| formula | symmetry | theory | result | lab value |
|---|---|---|---|---|
| NiZn<sub>2</sub> | Pnma | DFT (r2SCAN) | total magnetic moment per atom 0.00 Bohr magnetons per atom | - |
| KCaF<sub>3</sub> | R3c | hybrid DFT (HSE06) | calculated VBM–CBM gap 8.88 eV | KCaF3 (Pnma): band gap 10.86 eV |